HfO$_{8}$Zr$_{3}$ (space group Pmmm, no. 47) was studied in MACE-MPA-0 (machine-learned potential), where its energy of formation equals -3.54 eV/atom.
Within PET-MAD-S 1.6 (machine-learned potential), AlAs$_{2}$B (space group R3m, no. 160) (uniaxially strained by +3.6% along [1$\bar{1}$00]) is found to have an energy relative to the unstrained cell of 10.26 meV/atom and a uniaxial stress, positive in tension of 4.873 GPa.